Computed values

compound	space group	method	result
triclinic FeLi2Cs2O4	P-1, triclinic	HSE06	largest magnitude of the magnetisation integrated over one Fe-centred atomic sphere 3.01 μ_B; largest magnitude of the magnetisation integrated over one O-centred atomic sphere 0.14 μ_B
rhombohedral Sn2GaPd4Ca	R-3m, rhombohedral	r²SCAN	minimum palladium–gallium bond distance d_min 2.46 angstrom; minimum palladium–tin bond distance d_min 2.63 angstrom; minimum calcium–palladium bond distance d_min 3.19 angstrom
monoclinic CrFrP2S7	C2, monoclinic	HSE06	computed bandgap energy 3.1 eV
monoclinic AlMn8CrTa2	Cm, monoclinic	r²SCAN	C11 201 GPa; C12 10.4 GPa; C13 36.1 GPa; C22 198 GPa; C23 17.3 GPa; C33 232 GPa
tetragonal GaRh3La2Si4	P-4m2, tetragonal	r²SCAN	La 5d contribution to N(E_F) in states per eV per La atom 0.66; La 4f contribution to N(E_F) in states per eV per La atom 0.085; Rh 4d contribution to N(E_F) in states per eV per Rh atom 0.47; Ga 4s contribution to N(E_F) in states per eV per Ga atom 0.050; Ga 4p contribution to N(E_F) in states per eV per Ga atom 0.20; Si 3p contribution to N(E_F) in states per eV per Si atom 0.37
C4HCl2NO2	P21/c	r2SCAN+rVV10	principal component of the electric field gradient at the hydrogen site 2.89 ×10²¹ V/m²; H-site field-gradient asymmetry parameter 0.16; magnitude of C_Q(H) 0.200 MHz; highest zero-field quadrupole resonance frequency of the H nuclei 0.158 MHz; principal component of the electric field gradient at the nitrogen site -6.61 ×10²¹ V/m²; N-site field-gradient asymmetry parameter 0.26
Sr3CoInO6	R-3c	r2SCAN+U shifted to the HSE06 gap	zero-frequency electronic refractive index 2.00; ε_inf 4.01; n(589 nm) 2.05; long-wavelength birefringence 0.102; 589 nm birefringence 0.114; Abbe value 28
orthorhombic SnGaCa2	Amm2, orthorhombic	r²SCAN	E_form -0.7 eV atom⁻¹